## hexagonal La2O3, Zn interstitial defect
HSE06 results
distance between Zn and its nearest neighbor O in the -1 charge state: 2.26 Å
distance between Zn and its nearest neighbor O in the -4 charge state: 2.03 Å

## Al2MgO4 spinel [Fd-3m], Zn substituting for Al
r2SCAN results
distance between Zn and its nearest neighbor O in the 0 charge state: 1.96 Å
off-center distance of the Zn dopant, charge state 0: 0.00 Å

## rhombohedral TiBaO3 [R3m], Zn substituting for Ti
HSE06 results
distance between Zn and its nearest neighbor O in the -2 charge state: 2.10 Å
off-center distance of the Zn dopant, charge state -2: 0.08 Å